DFT results

According to r2SCAN, Ta6Fe5Rh (Immm) has a mean Bader effective charge Q<sub>B</sub> of Ta of 0.88 e, a mean Bader effective charge Q<sub>B</sub> of Fe of -0.75 e and a mean Bader effective charge Q<sub>B</sub> of Rh of -1.54 e. At the r2SCAN level, Sc6PdGe2 (P-62m) shows a mean Bader effective charge Q<sub>B</sub> of Sc of 1.34 e, a mean Bader effective charge Q<sub>B</sub> of Pd of -3.21 e and a mean Bader effective charge Q<sub>B</sub> of Ge of -2.42 e. At the r²SCAN+rVV10 level, tetragonal CdCl<sub>5</sub>K<sub>3</sub> (I4/mcm, no. 140) shows a mean Bader effective charge Q<sub>B</sub> of K of 0.87 e, a mean Bader effective charge Q<sub>B</sub> of Cd of 1.13 e and a mean Bader effective charge Q<sub>B</sub> of Cl of -0.75 e. According to r²SCAN+rVV10, monoclinic CeLa<sub>2</sub>Na<sub>3</sub>Te<sub>6</sub> (C2/m, no. 12) has a mean Bader effective charge Q<sub>B</sub> of Na of 0.86 e, a mean Bader effective charge Q<sub>B</sub> of La of 1.75 e, a mean Bader effective charge Q<sub>B</sub> of Ce of 1.71 e and a mean Bader effective charge Q<sub>B</sub> of Te of -1.30 e. According to r²SCAN+U, orthorhombic Ag<sub>2</sub>F<sub>6</sub>Pu (Immm, no. 71) has a mean Bader effective charge Q<sub>B</sub> of Ag of 0.83 e, a mean Bader effective charge Q<sub>B</sub> of Pu of 2.77 e and a mean Bader effective charge Q<sub>B</sub> of F of -0.74 e. According to r2SCAN, cubic InLiPdSc (F-43m, no. 216) has a mean Bader effective charge Q<sub>B</sub> of Li of 0.83 e, a mean Bader effective charge Q<sub>B</sub> of Sc of 1.52 e, a mean Bader effective charge Q<sub>B</sub> of Pd of -1.74 e and a mean Bader effective charge Q<sub>B</sub> of In of -0.61 e. According to r²SCAN+rVV10, monoclinic HfRb<sub>2</sub>Se<sub>6</sub>Y<sub>2</sub> (C2/m, no. 12) has a mean Bader effective charge Q<sub>B</sub> of Rb of 0.81 e, a mean Bader effective charge Q<sub>B</sub> of Y of 1.96 e, a mean Bader effective charge Q<sub>B</sub> of Hf of 2.15 e and a mean Bader effective charge Q<sub>B</sub> of Se of -1.28 e. At the r2SCAN level, LiSr2ReN4 (P21/m) shows a mean Bader effective charge Q<sub>B</sub> of Li of 0.88 e, a mean Bader effective charge Q<sub>B</sub> of Sr of 1.52 e, a mean Bader effective charge Q<sub>B</sub> of Re of 2.17 e and a mean Bader effective charge Q<sub>B</sub> of N of -1.53 e. At the r2SCAN level, Ta3NbC4 (Cmmm) shows a mean Bader effective charge Q<sub>B</sub> of Ta of 2.02 e, a mean Bader effective charge Q<sub>B</sub> of Nb of 1.81 e and a mean Bader effective charge Q<sub>B</sub> of C of -1.97 e. According to r²SCAN+rVV10, orthorhombic AsCl<sub>13</sub>NbP (Cmc2<sub>1</sub>, no. 36) has a mean Bader effective charge Q<sub>B</sub> of Nb of 2.47 e, a mean Bader effective charge Q<sub>B</sub> of As of 1.38 e, a mean Bader effective charge Q<sub>B</sub> of P of 2.98 e and a mean Bader effective charge Q<sub>B</sub> of Cl of -0.53 e. According to r²SCAN+rVV10, monoclinic Bi<sub>4</sub>In<sub>3</sub>Mg<sub>2</sub> (C2/m, no. 12) has a mean Bader effective charge Q<sub>B</sub> of Mg of 1.42 e, a mean Bader effective charge Q<sub>B</sub> of In of 0.20 e and a mean Bader effective charge Q<sub>B</sub> of Bi of -0.86 e. At the r²SCAN+rVV10 level, rhombohedral Ca<sub>2</sub>Cl<sub>6</sub>NaRb (R3, no. 146) shows a mean Bader effective charge Q<sub>B</sub> of Rb of 0.87 e, a mean Bader effective charge Q<sub>B</sub> of Na of 0.90 e, a mean Bader effective charge Q<sub>B</sub> of Ca of 1.60 e and a mean Bader effective charge Q<sub>B</sub> of Cl of -0.83 e. At the r2SCAN level, monoclinic cesium ditungstate (P2<sub>1</sub>/c, no. 14) shows a mean Bader effective charge Q<sub>B</sub> of Cs of 0.89 e, a mean Bader effective charge Q<sub>B</sub> of W of 3.08 e and a mean Bader effective charge Q<sub>B</sub> of O of -1.14 e. According to r²SCAN+U, AgFeGe2O6 (C2/c) has a mean Bader effective charge Q<sub>B</sub> of Ag of 0.71 e, a mean Bader effective charge Q<sub>B</sub> of Fe of 1.99 e, a mean Bader effective charge Q<sub>B</sub> of Ge of 2.50 e and a mean Bader effective charge Q<sub>B</sub> of O of -1.28 e. According to r²SCAN+rVV10, monoclinic Br<sub>5</sub>CdCsSr (C2/c, no. 15) has a mean Bader effective charge Q<sub>B</sub> of Cs of 0.86 e, a mean Bader effective charge Q<sub>B</sub> of Sr of 1.59 e, a mean Bader effective charge Q<sub>B</sub> of Cd of 1.04 e and a mean Bader effective charge Q<sub>B</sub> of Br of -0.70 e. At the r²SCAN+rVV10 level, Sr4Pt (Cmce) shows a mean Bader effective charge Q<sub>B</sub> of Sr of 0.68 e and a mean Bader effective charge Q<sub>B</sub> of Pt of -2.73 e.